DFT results

Al₄ZrSiO₁₀ (Amm2)
functional: HSE06
calculated VBM–CBM gap: 6.29 eV